First-principles data

* BaTiV2O8 (space group P-3m1): PBEsol (remark: doubtful) harmonic average of the effective mass of holes over crystal directions 2.161 m0
* AgNCO (space group P21/m), +2% biaxial strain in the (001) plane: PET-MAD-S 1.6+D3(BJ) (machine-learned potential) lowest optical phonon frequency at Γ (imaginary shown as negative) 40.79 cm⁻¹
* AlTe (space group #160): HSE06+D3(BJ) calculated Eg 1.49 eV
* AlBNP (space group P3m1), -1% uniaxial strain along [1-100]: PBEsol calculated Eg (direct) 1.201 eV
* FeCo4Ge3 (space group P4/mmm): rev-vdW-DF2 D(E) averaged from about 0.2 eV below to about 0.2 eV above EF 0.946 states/eV per atom, degree of spin polarisation around EF -49.58 %, largest local magnetic moment (spin contribution) 2.732 μ_B
* CaRuNiO6 (space group P312): PBEsol+DMFT calculated Eg 0.00 eV
* ordered Si0.5Ge0.125Sn0.375 (space group #3), [001] axis strained uniaxially by +1.2%: r²SCAN lowest optical phonon frequency at Γ (imaginary shown as negative) 60.63 cm⁻¹
* TiGaN2 (space group #123): PET-OMAD-S (machine-learned potential) Debye temperature (elastic) 775.5 K
* Hf3ZrSe8 (space group P-3m1): rVV10 volume 25.9 Å³ per atom
* HgZn4Se3Te2 (space group #44): DD-r2SCANH calculated Eg 1.49 eV
* CsRbS (space group #166): PBEsol heat of formation -1.06 eV per atom
* Mg2Ge2AsP3 (space group #5): PBEsol (remark: doubtful) εs 12.6